According to DFT-PBEsol, Ta2MoGe2Si4 (C222) has a D(E) averaged from about 0.2 eV below to about 0.2 eV above E$_{F}$ of 0.257 states/eV per atom.
At the SevenNet-0 (machine-learned potential) level, Pd$_{5}$Ag$_{2}$Te (I4mm) shows a lowest optical phonon frequency at Γ (imaginary shown as negative) of 23.16 1/cm.
At the DFT-PBEsol level, Tl$_{2}$Cu$_{2}$ZrSe$_{4}$ (C2/m) (+0.5% biaxial strain parallel to (001)) shows a total energy per atom referenced to zero strain of 0.229 meV per atom and an average in-plane stress (tensile positive) of 0.395 GPa.
According to DFT-PBEsol, Sc$_{3}$GaO$_{6}$ (R3) has a median of the energy distribution of optical transitions of 7.881 eV.
According to PET-MAD-S 1.6+D3(BJ) (machine-learned potential), Sn$_{3}$S$_{5}$Te (P31m) (remark: without LO-TO splitting) has a highest-frequency Γ mode without LO–TO splitting of 332 1/cm.
According to hybrid DFT (HSE06), Ta$_{2}$Co$_{3}$Cu (R-3m) has a D(E) averaged from about 0.2 eV below to about 0.2 eV above E$_{F}$ of 0.333 states/eV per atom, a Hill shear modulus of 125.0 GPa, a Young's modulus E in the Hill approximation of 320.7 GPa, a second-order elastic constant C$_{11}$ of 416.5 GPa, a second-order elastic constant C$_{12}$ of 142.5 GPa and a second-order elastic constant C$_{13}$ of 159.2 GPa.
At the DFT (r2SCAN) level, CrPt (Pmma) (-3% biaxial strain parallel to (001)) shows a cell length a of 4.290 Å, a cell parameter along the b axis of 2.672 Å, a lattice constant c of 4.864 Å, a mass per unit volume of 14.72 g/cm^3, a mean nearest-neighbour distance of 2.632 Å and a minimum distance from Pt to its nearest neighbors of 2.632 Å.
At the hybrid DFT (HSE06) level, CaTlInPbBr$_{6}$ (R3) shows a volume per atom of 37.8 Å^3/atom.
According to DFT (r2SCAN), Zr$_{4}$HfWN$_{6}$ (C2/m) has a ΔH$_{f}$ of -1.37 eV/atom.
At the DFT (r2SCAN) level, TiCuNiGa (F-43m) shows a compression modulus of 168 GPa.
At the DFT (r2SCAN) level, Ta$_{7}$V (Pmmm) shows a cell length a of 3.269 Å, a cell parameter along the b axis of 4.647 Å, a lattice constant c of 9.244 Å, a mass per unit volume of 15.58 g/cm^3, a mean nearest-neighbour distance of 2.791 Å and a minimum distance from V to its nearest neighbors of 2.733 Å.
According to DFT (r2SCAN), V$_{2}$Cu$_{3}$Pd$_{3}$ (Fmmm) has a ΔH$_{f}$ of -0.07 eV/atom.
At the AM05 level, CuCdGaS$_{3}$ (Cc) (P1 ordering, 71% unlike pairs) (remark: doubtful) shows a m$_{h}$* (harmonic average over directions) of 0.327 m_0.
According to PBEsol+DMFT, Ti$_{5}$WRu$_{4}$ (P4/mmm) (8 GPa) has a largest paramagnetic-state d-shell local moment at long times of 0.066 μ_B, a largest unscreened (instantaneous) d-shell local moment of 1.580 μ_B and a quasiparticle mass enhancement factor m*/m$_{b}$ of 1.086.
According to DFT-PBEsol, LuSe$_{2}$ (Pmmn) (+1.5% uniaxial deformation along [100]) has a cell length a of 4.020 Å, a cell parameter along the b axis of 3.946 Å, a lattice constant c of 8.052 Å, a mass per unit volume of 8.656 g/cm^3 and an avg. transverse strain ε$_{T}$ of -0.392 %.
According to hybrid DFT (HSE06), Ru$_{2}$CoAl$_{4}$ (R-3m) has a lowest optical phonon frequency at Γ (imaginary shown as negative) of 115.6 1/cm.
According to BEEF-vdW, Cu6SiGe (Pmm2) has a D(E) averaged from about 0.2 eV below to about 0.2 eV above E$_{F}$ of 0.271 states/eV per atom.
According to DFT (LDA), Sr$_{2}$CaB$_{2}$Se$_{6}$ (C2/m) (keeping the Ba$_{2}$CaB$_{2}$Se$_{6}$ lattice) has a m$_{h}$* (harmonic average over directions) of 0.585 m_0.
In experiments on unstrained ZnTiO3 (LiNbO3 type, R3c), a = 5.095, c = 13.718 Å. In experiments on unstrained ZnTiO3 (R-3), the density is 5.12 g/cm³ (298 K). According to hybrid DFT (HSE06), LiNbO3-type zinc metatitanate (+3.6% uniaxial deformation along [0001]) has a cell length a of 5.049 Å, a lattice constant c of 14.23 Å, a mass per unit volume of 5.114 g/cm^3, a mean nearest-neighbour distance of 1.883 Å, a minimum distance from Zn to its nearest neighbors of 2.036 Å and a first-shell Zn bond distance (max.) of 2.238 Å.
At the AM05 level, Ru$_{3}$CuPtNi$_{7}$ (Pmmm) (remark: doubtful: it includes the strain energy of another functional's geometry) shows a ΔH$_{f}$ of 0.16 eV/atom.
At the DFT (r2SCAN) level, Rb$_{4}$NaI$_{5}$ (Immm) shows a volume per atom of 47.3 Å^3/atom.
At the TPSSh level, MnZn3Te4 (R3m) (spins parallel) shows a magnetic moment per atom of 0.62 μ_B/atom.
At the hybrid DFT (HSE06) level, KInSe$_{2}$ (R-3m) (keeping the AgInSe$_{2}$ lattice) shows a compression modulus of 90 GPa.
According to DFT (r2SCAN), RbLaSe$_{2}$ (R-3m) has a compression modulus of 34 GPa.
According to DFT-PBEsol, CoRuNi$_{16}$ (C2/m) has a D(E) averaged from about 0.4 eV below to about 0.4 eV above E$_{F}$ of 1.409 states/eV per atom, a degree of spin polarisation around E$_{F}$ of -50.35 % and a maximum spin magnetic moment on a single atom of 1.914 μ_B.
According to HSEsol, InNiF$_{6}$ (R-3) (opposite spins on successive (10-10) layers) has a maximum spin magnetic moment on a single atom of 0.858 μ_B.
According to PET-OMat-S (machine-learned potential), TiPdSi$_{2}$ (Pmmm) has a compression modulus of 142 GPa.
According to DFT-PBEsol, Be$_{3}$Zn$_{3}$S$_{4}$Te$_{2}$ (P3m1) (+1.5% biaxial strain parallel to (0001)) has a theoretical direct gap E$_{g}$,dir of 1.348 eV.
At the rSCAN level, Ga$_{7}$AlS$_{8}$ (P3m1) shows a m$_{h}$* (harmonic average over directions) of 0.609 m_0.
At the TASK level, Bi$_{2}$Si$_{3}$S$_{9}$ (P6$_{3}$/m) shows a m$_{h}$* (harmonic average over directions) of 3.346 m_0.
According to revTPSS, BaPbScTiO$_{6}$ (F-43m) has a magnetic moment per atom of 0.00 μ_B/atom.
According to HISS+SOC, NiPtGe$_{2}$ (P2$_{1}$/m) (keeping the CoNiGe$_{2}$ lattice) has a theoretical electronic band gap of 0.00 eV.